Computed values

1. surface reaction N$_{2}$O_ads → N$_{2}$_ads + O_ads on Ru(0001) with 5.9 × 10¹⁴ cm⁻² of preadsorbed Cl, 1.02 nm² cell: rev-vdW-DF2 (remark: the saddle is mainly another motion than the bond's breaking) length of the breaking N-O bond in the transition state 1.24 Å, modulus of the imaginary harmonic frequency of the transition structure on a rigid slab 149 cm⁻¹, net charge on the adsorbate at the saddle point (Bader partitioning) -0.43 e, ZPE correction to E$_{a}$,fwd -0.05 eV